- amorphous In-Ga-O with In:Ga = 3:1, In atom (bonded to 6 O at 2.07 to 2.35 Å), defect-free, quenched sample 4: r2SCAN with semicore states (remark: such values missed their lab check, which had only other elements; a learned potential made the glass) ¹¹⁵In NMR quadrupolar coupling parameter C_Q 76 MHz
- non-crystalline In2O3, In atom (with a share of the trapped electrons; neighbours O at 2.08, 2.11, 2.19 and 2.45 Å; nearest metal In at 2.73 Å; 3.54 Å from the defect) at interstitial H (charge -1; as a hydroxyl; nearest metals In at 2.6 Å, In at 2.7 Å, In at 2.8 Å, In at 2.9 Å and In at 3.0 Å): HSE06 on r2SCAN geometries (remark: such values missed their lab check, which had only other elements; a learned potential made the glass; metals trap two of the electrons, and in HSE06 such forms are almost never as stable as charge +1; includes a lasting rearrangement of the glass) ¹¹⁵In NMR quadrupolar coupling parameter C_Q -311 MHz, electric-field-gradient (EFG) asymmetry η 0.47
- amorphous In-Zn-O with In:Zn = 5:1, In atom (bonded to 6 O; to 5 O without the defect; 2.63 Å from the defect) at interstitial H (charge -1; as a hydroxyl; nearest metals In at 2.4 Å, In at 2.6 Å, In at 2.6 Å, In at 2.9 Å and In at 3.0 Å): r2SCAN meta-GGA (remark: such values missed their lab check, which had only other elements; a learned potential made the glass; it may ionize in a larger cell; metals trap two of the electrons, and in HSE06 such forms are almost never as stable as charge +1; includes a lasting rearrangement of the glass) ¹¹⁵In NMR quadrupolar coupling parameter C_Q 106 MHz, electric-field-gradient (EFG) asymmetry η 0.68
- amorphous mixed oxide of indium, gallium and zinc in the atomic proportions 3:1:1, In atom (bonded to 6 O; 4.00 Å from the defect) at an O vacancy holding two H (charge 0; as two H on metals; the missing O was bonded to 2 In and 2 Zn; nearest metals Zn at 1.9 Å, In at 2.2 Å, Zn at 2.5 Å, In at 2.5 Å and Zn at 3.0 Å): r2SCAN meta-GGA (remark: such values missed their lab check, which had only other elements; a learned potential made the glass) ¹¹⁵In NMR quadrupolar coupling parameter C_Q 144 MHz, electric-field-gradient (EFG) asymmetry η 0.89
- InGaZnO4 in a low-density amorphous state at 5.53 g/cm³, In atom (bonded to 6 O; 2.62 Å from the defect) at interstitial H (charge +1; as a hydroxyl; nearest metals In at 2.6 Å, Ga at 2.6 Å, In at 3.0 Å, Ga at 3.0 Å and Zn at 3.5 Å): HSE06 on r2SCAN geometries (remark: such values missed their lab check, which had only other elements; a learned potential made the glass; includes a lasting rearrangement of the glass) ¹¹⁵In NMR quadrupolar coupling parameter C_Q 198 MHz
- amorphous mixed oxide of indium, gallium and zinc in the atomic proportions 5:1:3, In atom (bonded to 5 O at 2.13 to 2.19 Å), defect-free, quenched sample 1: HSE06 on r2SCAN geometries (remark: such values missed their lab check, which had only other elements; a learned potential made the glass; the sign means little, as η is near 1) ¹¹⁵In NMR quadrupolar coupling parameter C_Q 165 MHz
- amorphous mixed oxide of indium, gallium and zinc in the atomic proportions 3:1:2, In atom (bonded to 5 O; 3.82 Å from the defect) at an O vacancy holding one H (charge +1; as H on metal; the missing O was bonded to 3 In; nearest metals In at 2.0 Å, In at 2.0 Å, In at 2.2 Å, Ga at 3.5 Å and Zn at 3.7 Å): r2SCAN meta-GGA (remark: such values missed their lab check, which had only other elements; a learned potential made the glass) ¹¹⁵In NMR quadrupolar coupling parameter C_Q 258 MHz, electric-field-gradient (EFG) asymmetry η 0.71
- amorphous mixed oxide of indium, gallium and zinc in the atomic proportions 1:1:4, In atom (bonded to 6 O; to 5 O without the defect; 3.14 Å from the defect) at an O vacancy (charge +2; the missing O was bonded to 2 Ga and 1 Zn; nearest metals Zn at 2.6 Å, Ga at 3.0 Å, Zn at 3.1 Å, Ga at 3.1 Å and In at 3.1 Å): r2SCAN meta-GGA (remark: such values missed their lab check, which had only other elements; a learned potential made the glass; includes a lasting rearrangement of the glass) ¹¹⁵In NMR quadrupolar coupling parameter C_Q 261 MHz, electric-field-gradient (EFG) asymmetry η 0.31
- amorphous mixed oxide of indium, gallium and zinc in the atomic proportions 1:2:1, In atom (bonded to 5 O; to 6 O without the defect; 3.68 Å from the defect) at an O vacancy holding one H (charge -1; as H on metal; the missing O was bonded to 3 In and 1 Ga; nearest metals Ga at 2.3 Å, In at 2.3 Å, In at 2.4 Å, In at 2.5 Å and Zn at 3.1 Å): LAK on r2SCAN geometries (remark: such values missed their lab check, which had only other elements; a learned potential made the glass; it may ionize in a larger cell; metals trap two of the electrons, and in HSE06 such forms are almost never as stable as charge +1; includes a lasting rearrangement of the glass) ¹¹⁵In NMR quadrupolar coupling parameter C_Q -180 MHz
- amorphous mixed oxide of indium, gallium and zinc in the atomic proportions 2:1:1, In atom (neighbours O at 2.08, 2.10, 2.20, 2.20, 2.22 and 2.35 Å; nearest metal Ga at 3.05 Å; 2.58 Å from the defect) at interstitial H (charge +1; as a hydroxyl; nearest metals Zn at 2.3 Å, In at 2.6 Å, In at 2.7 Å, In at 2.9 Å and In at 2.9 Å): r2SCAN meta-GGA (remark: such values missed their lab check, which had only other elements; a learned potential made the glass) ¹¹⁵In NMR quadrupolar coupling parameter C_Q 262 MHz, electric-field-gradient (EFG) asymmetry η 0.08
- amorphous In-Ga-Zn oxide (In:Ga:Zn = 10:1:1), In atom (bonded to 5 O; 3.73 Å from the defect) at an O vacancy holding one H (charge -1; as H on metal; the missing O was bonded to 4 In; nearest metals In at 1.7 Å, In at 1.9 Å, In at 2.2 Å, In at 3.1 Å and In at 3.7 Å): HSE06 on r2SCAN geometries (remark: such values missed their lab check, which had only other elements; a learned potential made the glass; it may ionize in a larger cell; metals trap two of the electrons, and in HSE06 such forms are almost never as stable as charge +1) ¹¹⁵In NMR quadrupolar coupling parameter C_Q -102 MHz
- amorphous In-Zn-O with In:Zn = 2:1, In atom (bonded to 6 O; 2.26 Å from the defect) at an O vacancy holding one H (charge +1; as H on metal; the missing O was bonded to 3 In and 1 Zn; nearest metals Zn at 2.2 Å, In at 2.2 Å, In at 2.3 Å, In at 2.3 Å and Zn at 3.4 Å): LAK on r2SCAN geometries (remark: such values missed their lab check, which had only other elements; a learned potential made the glass) ¹¹⁵In NMR quadrupolar coupling parameter C_Q 258 MHz
- amorphous mixed oxide of indium, gallium and zinc in the atomic proportions 2:2:1, In atom (bonded to 5 O; 3.27 Å from the defect) at interstitial H (charge -1; as a hydroxyl; nearest metals Zn at 2.5 Å, In at 2.7 Å, Zn at 2.7 Å, In at 3.0 Å and Ga at 3.1 Å): r2SCAN meta-GGA (remark: such values missed their lab check, which had only other elements; a learned potential made the glass; metals trap two of the electrons, and in HSE06 such forms are almost never as stable as charge +1) ¹¹⁵In NMR quadrupolar coupling parameter C_Q 127 MHz, electric-field-gradient (EFG) asymmetry η 0.48
- amorphous In-Ga-O with In:Ga = 2:1, In atom (bonded to 5 O at 2.04 to 2.22 Å), defect-free, quenched sample 1: r2SCAN meta-GGA (remark: such values missed their lab check, which had only other elements; a learned potential made the glass) ¹¹⁵In NMR quadrupolar coupling parameter C_Q 118 MHz, electric-field-gradient (EFG) asymmetry η 0.88
- amorphous In-Ga-O with In:Ga = 1:2, In atom (bonded to 5 O; 3.86 Å from the defect) at an O vacancy (charge 0; the missing O was bonded to 1 In and 2 Ga; nearest metals Ga at 1.6 Å, Ga at 1.8 Å, In at 2.2 Å, Ga at 3.2 Å and Ga at 3.5 Å): r2SCAN meta-GGA (remark: such values missed their lab check, which had only other elements; a learned potential made the glass) ¹¹⁵In NMR quadrupolar coupling parameter C_Q -250 MHz, electric-field-gradient (EFG) asymmetry η 0.64
- amorphous In-Ga-Zn oxide (In:Ga:Zn = 2:1:2), In atom (bonded to 5 O; to 6 O without the defect; 3.16 Å from the defect) at an O vacancy (charge 0; the missing O was bonded to 2 Ga and 1 Zn; nearest metals Ga at 1.4 Å, Ga at 1.7 Å, Zn at 2.0 Å, Zn at 3.0 Å and In at 3.2 Å): HSE06 on r2SCAN geometries (remark: such values missed their lab check, which had only other elements; a learned potential made the glass) ¹¹⁵In NMR quadrupolar coupling parameter C_Q -293 MHz
- amorphous mixed oxide of indium, gallium and zinc in the atomic proportions 2:3:1, In atom (bonded to 6 O at 2.09 to 2.37 Å), defect-free, quenched sample 2: r2SCAN with semicore states (remark: such values missed their lab check, which had only other elements; a learned potential made the glass) ¹¹⁵In NMR quadrupolar coupling parameter C_Q 321 MHz
- amorphous In-Ga oxide (In:Ga = 1:1), In atom (bonded to 5 O; 3.91 Å from the defect) at an O vacancy (charge 0; the missing O was bonded to 4 In; nearest metals In at 1.7 Å, In at 2.1 Å, In at 2.5 Å, In at 2.6 Å and Ga at 3.8 Å): HSE06 on r2SCAN geometries (remark: such values missed their lab check, which had only other elements; a learned potential made the glass; includes a lasting rearrangement of the glass) ¹¹⁵In NMR quadrupolar coupling parameter C_Q -276 MHz
- amorphous mixed oxide of indium, gallium and zinc in the atomic proportions 4:2:3, In atom (bonded to 4 O; 3.37 Å from the defect) at an O vacancy (charge 0; the missing O was bonded to 2 In and 2 Zn; nearest metals In at 1.7 Å, In at 2.2 Å, Zn at 2.2 Å, Zn at 2.6 Å and In at 3.4 Å): r2SCAN meta-GGA (remark: such values missed their lab check, which had only other elements; a learned potential made the glass) ¹¹⁵In NMR quadrupolar coupling parameter C_Q -326 MHz, electric-field-gradient (EFG) asymmetry η 0.46
- amorphous In-Zn-O with In:Zn = 1:1, In atom (bonded to 5 O; 2.85 Å from the defect) at interstitial H (charge +1; as a hydroxyl; nearest metals In at 2.6 Å, In at 2.6 Å, In at 2.7 Å, In at 2.8 Å and In at 2.8 Å): LAK on r2SCAN geometries (remark: such values missed their lab check, which had only other elements; a learned potential made the glass; includes a lasting rearrangement of the glass) ¹¹⁵In NMR quadrupolar coupling parameter C_Q -282 MHz
- amorphous In-Ga-Zn oxide (In:Ga:Zn = 4:1:1), In atom (bonded to 5 O; 2.67 Å from the defect) at interstitial H (charge +1; as a hydroxyl; nearest metals Ga at 2.4 Å, In at 2.7 Å, In at 2.7 Å, Ga at 2.9 Å and Ga at 3.1 Å): HSE06 on r2SCAN geometries (remark: such values missed their lab check, which had only other elements; a learned potential made the glass) ¹¹⁵In NMR quadrupolar coupling parameter C_Q 395 MHz
- amorphous In-Zn-O with In:Zn = 1:3, In atom (bonded to 6 O; to 5 O without the defect; 3.05 Å from the defect) at an O vacancy holding one H (charge -1; as H on metal; the missing O was bonded to 3 In and 1 Zn; nearest metals In at 1.7 Å, Zn at 2.0 Å, Zn at 2.2 Å, Zn at 2.7 Å and Zn at 3.0 Å): r2SCAN meta-GGA (remark: such values missed their lab check, which had only other elements; a learned potential made the glass; it may ionize in a larger cell; metals trap two of the electrons, and in HSE06 such forms are almost never as stable as charge +1) ¹¹⁵In NMR quadrupolar coupling parameter C_Q 271 MHz, electric-field-gradient (EFG) asymmetry η 0.55
- amorphous mixed oxide of indium, gallium and zinc in the atomic proportions 3:2:1, In atom (bonded to 5 O; to 6 O without the defect; 2.85 Å from the defect) at interstitial H (charge +1; as a hydroxyl; nearest metals Zn at 2.4 Å, Ga at 2.5 Å, In at 2.6 Å, In at 2.9 Å and Ga at 3.0 Å): LAK on r2SCAN geometries (remark: such values missed their lab check, which had only other elements; a learned potential made the glass) ¹¹⁵In NMR quadrupolar coupling parameter C_Q 189 MHz
- amorphous In-Zn-O with In:Zn = 1:5, In atom (bonded to 5 O at 2.04 to 2.60 Å), defect-free, quenched sample 1: HSE06 on r2SCAN geometries (remark: such values missed their lab check, which had only other elements; a learned potential made the glass) ¹¹⁵In NMR quadrupolar coupling parameter C_Q 298 MHz